Simulation summary

## Heusler MnCo2Sn
PBEsol+DMFT results
largest paramagnetic-state d-shell local moment at long times: 3.561 Bohr magnetons
largest instantaneous d-shell moment m_inst: 3.710 Bohr magnetons

## Ta6Cu3Ag (Amm2, #38)
PET-OMAD-S (machine-learned potential) results
lowest zone-center optical phonon frequency (negative if imaginary): 46.76 cm-1